Simulation summary

Calculations on GaBa3Na3As4 (P63mc, No. 186) with DD-r²SCANH with spin-orbit coupling yield a computed band gap of 1.16 eV. With HSE06, we obtain for Ti2CuLa2O8 (Pc, No. 7) a magnetic moment of 0.00 μB per atom. Calculations on LiBe4H5(BH4)4 (P-4) with HSE06 yield a volume of 11.3 Å³ per atom. Calculations on MnAg2BaO6 (P-1, No. 2) with r2SCAN yield a computed band gap of 0.73 eV. Calculations on PbHgCs2 (I-42d, No. 122) with r2SCAN yield a volume of 48.5 Å³ per atom. With r2SCAN, we obtain for TiCrSi2 (Pmn21) a density of 4.67 g/cm³, an energy above competing phases of 117 meV/atom, a cohesive energy of 4.80 eV/atom and a states at Fermi level of 0.37 per eV per atom. With spin-polarised G0W0 from HSE06, we obtain for CuNi9O10 (P-1) a margin from the conduction edge up to the lowest empty d level by G0W0 from HSE06 of 0.00 eV. With r2SCAN, we obtain for SnHgAs2 (Pmma, No. 51) a computed band gap of 0.00 eV. With r²SCAN+U, we obtain for V2CaO5 (Pmmn, No. 59) a gain of a spin spiral over the lowest collinear order of 0.4 meV per magnetic atom. With r²SCAN+U, we obtain for InNiBaO4 (P31c, No. 159) (remark: the magnetic order is undecided) a magnetic moment of 0.14 μB per atom. Calculations on NbPdO4 (P2/c, No. 13) with r2SCAN yield a volume of 11.7 Å³ per atom. With r2SCAN, we obtain for ScGa3N4 (Pmn21) a formation energy of -0.97 eV per atom. Calculations on MoVC (Pmn21, No. 31) with r2SCAN yield a formation energy of -0.38 eV per atom. Calculations on YGe3N5 (Pna21) with r2SCAN yield a volume of 13.4 Å³ per atom. Calculations on ScPdTe3 (C2/m, No. 12) with r²SCAN+rVV10 yield a volume of 26.1 Å³ per atom. With r²SCAN+rVV10, we obtain for Be(NO3)F (R3) a shear modulus of 5.7 GPa and a Young's modulus of 13.8 GPa.